Calculated properties

Within ωB97X-D3(BJ), gaseous Ti(NMe2)4 (name: tetrakis(dimethylamido)titanium (TDMAT)) is found to have a Hirshfeld charge on the Ti atom of 0.51 e and a Hirshfeld charge on each dimethylamido ligand of -0.13 e.

gaseous TiF3(OH) (name: trifluoro(hydroxo)titanium) was studied in ωB97X-D3(BJ), where its Hirshfeld charge on the Ti atom equals 0.80 e, its Hirshfeld charge on each F atom equals -0.23 e and its Hirshfeld charge on the hydroxo ligand equals -0.12 e.

gaseous TiCl3I⁻ (doublet, anion of: trichloroiodotitanium) was studied in ωB97X-D3(BJ), where its Hirshfeld charge on the Ti atom equals 0.22 e, its Hirshfeld charge on each Cl atom equals -0.31 e, its Hirshfeld charge on the I atom equals -0.32 e, its Hirshfeld spin population on the Ti atom equals 0.90, its Hirshfeld spin population on each Cl atom equals 0.03 and its Hirshfeld spin population on the I atom equals 0.03.

Within ωB97X-D3(BJ), gaseous TiO(OH)2⁻ (doublet, anion of: dihydroxooxotitanium) is found to have a Hirshfeld charge on the Ti atom of 0.28 e, a Hirshfeld charge on the lone O on the central Ti of -0.59 e, a Hirshfeld charge on each hydroxo ligand of -0.34 e, a Hirshfeld spin population on the Ti atom of 0.98, a Hirshfeld spin population on the lone O on the central Ti of -0.01 and a Hirshfeld spin population on each hydroxo ligand of 0.01.

gaseous TiCl2(NH2)2 (name: diamidodichlorotitanium) was studied in ωB97X-D3(BJ), where its Hirshfeld charge on the Ti atom equals 0.51 e, its Hirshfeld charge on each Cl atom equals -0.19 e and its Hirshfeld charge on each amido ligand equals -0.07 e.

Within ωB97X-D3(BJ), gaseous TiF(NH3) (name: amminefluorotitanium) (remark: a ground state's spin is unsure) is found to have a Hirshfeld charge on the Ti atom of 0.12 e, a Hirshfeld charge on the F atom of -0.36 e, a Hirshfeld charge on the ammine ligand of 0.24 e, a Hirshfeld spin population on the Ti atom of 2.86, a Hirshfeld spin population on the F atom of 0.02 and a Hirshfeld spin population on the ammine ligand of 0.11.

gaseous TiCl3(NEtMe)⁻ (doublet, anion of: trichloro(ethylmethylamido)titanium) was studied in ωB97X-D3(BJ), where its Hirshfeld charge on the Ti atom equals 0.30 e, its Hirshfeld charge on each Cl atom equals -0.34 e, its Hirshfeld charge on the ethylmethylamido ligand equals -0.26 e, its Hirshfeld spin population on the Ti atom equals 0.90, its Hirshfeld spin population on each Cl atom equals 0.03 and its Hirshfeld spin population on the ethylmethylamido ligand equals 0.02.

Within ωB97X-D3(BJ), gaseous TiCpMe2⁺ (singlet, cation of: (cyclopentadienyl)dimethyltitanium) is found to have a Hirshfeld charge on the Ti atom of 0.68 e, a Hirshfeld charge on the cyclopentadienyl ligand of 0.34 e and a Hirshfeld charge on each methyl ligand of -0.01 e.

Within ωB97X-D3(BJ), gaseous TiCl3(OAc) (name: (acetato)trichlorotitanium) is found to have a Hirshfeld charge on the Ti atom of 0.48 e, a least positive Hirshfeld charge on one Cl atom of -0.14 e, a most positive Hirshfeld charge on one Cl atom of -0.12 e and a Hirshfeld charge on the acetato ligand of -0.09 e.

Within ωB97X-D3(BJ), gaseous TiMeCl3 (name: trichloro(methyl)titanium) is found to have a Hirshfeld charge on the Ti atom of 0.45 e, a Hirshfeld charge on the methyl ligand of -0.05 e and a Hirshfeld charge on each Cl atom of -0.13 e.

gaseous TiCl3(SMe) (name: trichloro(methanethiolato)titanium) was studied in ωB97X-D3(BJ), where its Hirshfeld charge on the Ti atom equals 0.38 e, its least positive Hirshfeld charge on one Cl atom equals -0.14 e, its most positive Hirshfeld charge on one Cl atom equals -0.11 e and its Hirshfeld charge on the methanethiolato ligand equals 0.01 e.

gaseous TiCl(OH)⁻ (doublet, anion of: chloro(hydroxo)titanium) was studied in ωB97X-D3(BJ), where its Hirshfeld charge on the Ti atom equals -0.27 e, its Hirshfeld charge on the Cl atom equals -0.41 e, its Hirshfeld charge on the hydroxo ligand equals -0.32 e, its Hirshfeld spin population on the Ti atom equals 1.01, its Hirshfeld spin population on the Cl atom equals -0.01 and its Hirshfeld spin population on the hydroxo ligand equals -0.01.

gaseous TiF3(NH2)⁺ (doublet, cation of: amidotrifluorotitanium) was studied in ωB97X-D3(BJ), where its Hirshfeld charge on the Ti atom equals 0.97 e, its Hirshfeld charge on each F atom equals -0.14 e, its Hirshfeld charge on the amido ligand equals 0.45 e, its Hirshfeld spin population on the Ti atom equals 0.03, its Hirshfeld spin population on each F atom equals 0.00 and its Hirshfeld spin population on the amido ligand equals 0.95.

Within ωB97X-D3(BJ), gaseous Ti(MeCp)F3⁻ (doublet, anion of: trifluoro(methylcyclopentadienyl)titanium) is found to have a Hirshfeld charge on the Ti atom of 0.39 e, a Hirshfeld charge on the methylcyclopentadienyl ligand of -0.34 e, a least positive Hirshfeld charge on one F atom of -0.38 e, a most positive Hirshfeld charge on one F atom of -0.34 e, a Hirshfeld spin population on the Ti atom of 0.87 and a Hirshfeld spin population on the methylcyclopentadienyl ligand of 0.05.

Within ωB97X-D3(BJ), gaseous TiHCl3⁻ (doublet, anion of: trichlorohydridotitanium) is found to have a Hirshfeld charge on the Ti atom of 0.20 e, a Hirshfeld charge on the H atom of -0.20 e, a least positive Hirshfeld charge on one Cl atom of -0.34 e, a most positive Hirshfeld charge on one Cl atom of -0.32 e, a Hirshfeld spin population on the Ti atom of 0.92 and a Hirshfeld spin population on the H atom of 0.00.

Within ωB97X-D3(BJ), gaseous Ti(NEtMe)3⁺ (singlet, rearranged, cation of: tris(ethylmethylamido)titanium) is found to have a Hirshfeld charge on the Ti atom of 0.52 e.

Within ωB97X-D3(BJ), gaseous Ti(NEtMe)4 (name: tetrakis(ethylmethylamido)titanium) is found to have a Hirshfeld charge on the Ti atom of 0.49 e and a Hirshfeld charge on each ethylmethylamido ligand of -0.12 e.

gaseous TiCl3(OiPr)⁻ (doublet, anion of: trichloro(isopropoxo)titanium) was studied in ωB97X-D3(BJ), where its Hirshfeld charge on the Ti atom equals 0.33 e, its Hirshfeld charge on each Cl atom equals -0.34 e, its Hirshfeld charge on the isopropoxo ligand equals -0.29 e, its Hirshfeld spin population on the Ti atom equals 0.89, its lowest Hirshfeld spin population on one Cl atom equals 0.01 and its highest Hirshfeld spin population on one Cl atom equals 0.04.

Within ωB97X-D3(BJ), gaseous TiOI2⁻ (doublet, anion of: diiodooxotitanium) is found to have a Hirshfeld charge on the Ti atom of 0.24 e, a Hirshfeld charge on the O atom of -0.50 e, a Hirshfeld charge on each I atom of -0.37 e, a Hirshfeld spin population on the Ti atom of 1.00, a Hirshfeld spin population on the O atom of -0.04 and a Hirshfeld spin population on each I atom of 0.02.

Within ωB97X-D3(BJ), gaseous Ti(SiH3)4⁻ (doublet, anion of: tetrakis(silyl)titanium) is found to have a Hirshfeld charge on the Ti atom of 0.16 e, a Hirshfeld charge on each silyl ligand of -0.29 e, a Hirshfeld spin population on the Ti atom of 0.97 and a Hirshfeld spin population on each silyl ligand of 0.01.

gaseous TiCp2Me (name: bis(cyclopentadienyl)(methyl)titanium) was studied in ωB97X-D3(BJ), where its Hirshfeld charge on the Ti atom equals 0.30 e, its Hirshfeld charge on each cyclopentadienyl ligand equals -0.03 e, its Hirshfeld charge on the methyl ligand equals -0.24 e, its Hirshfeld spin population on the Ti atom equals 0.89, its Hirshfeld spin population on each cyclopentadienyl ligand equals 0.06 and its Hirshfeld spin population on the methyl ligand equals 0.00.

gaseous TiCl2(NEt2)⁺ (singlet, rearranged, cation of: dichloro(diethylamido)titanium) was studied in ωB97X-D3(BJ), where its Hirshfeld charge on the Ti atom equals 0.59 e, its least positive Hirshfeld charge on one Cl atom equals -0.08 e and its most positive Hirshfeld charge on one Cl atom equals -0.05 e.

Within ωB97X-D3(BJ), gaseous TiOCl2⁻ (doublet, anion of: dichlorooxotitanium) is found to have a Hirshfeld charge on the Ti atom of 0.29 e, a Hirshfeld charge on the O atom of -0.53 e, a Hirshfeld charge on each Cl atom of -0.38 e, a Hirshfeld spin population on the Ti atom of 1.00, a Hirshfeld spin population on the O atom of -0.03 and a Hirshfeld spin population on each Cl atom of 0.01.

gaseous TiF (name: titanium monofluoride) was studied in ωB97X-D3(BJ), where its Hirshfeld charge on the Ti atom equals 0.32 e, its Hirshfeld charge on the F atom equals -0.32 e, its Hirshfeld spin population on the Ti atom equals 2.97 and its Hirshfeld spin population on the F atom equals 0.03.